First-principles data

Y3BiSe6 in P21/m, no. 11 by hybrid DFT (HSE06) => calculated Eg^dir 2.16 eV, calculated band-gap energy (incl. SOC) 1.48 eV, calculated smallest direct gap including spin–orbit coupling (SOC) 1.52 eV
Ag2MnGeTe4 in Pmn21, no. 31 by hybrid DFT (HSE06) => calculated Eg^dir 0.96 eV, calculated band-gap energy (incl. SOC) 0.86 eV
K3Ti2Br9 in P21 by hybrid DFT (HSE06) => calculated Eg^dir 2.57 eV
La3Ti2TaO11 in Pmc21, no. 26 by hybrid DFT (HSE06) => calculated Eg^dir 4.53 eV, calculated band-gap energy (incl. SOC) 4.41 eV, calculated smallest direct gap including spin–orbit coupling (SOC) 4.52 eV
KZnAlF6 in Pnma by hybrid DFT (HSE06) => calculated Eg^dir 7.64 eV, calculated band-gap energy (incl. SOC) 7.63 eV
LiAgThSe3 in Cmcm, no. 63 by r2SCAN+rVV10 => calculated Eg^dir 2.31 eV, calculated band-gap energy (incl. SOC) 2.06 eV
PbInSeI in R3m, no. 160 by hybrid DFT (HSE06) => calculated Eg^dir 0.99 eV, calculated band-gap energy (incl. SOC) 0.44 eV, calculated smallest direct gap including spin–orbit coupling (SOC) 0.58 eV
TiBrCl3 in Pmn21, no. 31 by r2SCAN+rVV10 => calculated Eg^dir 3.20 eV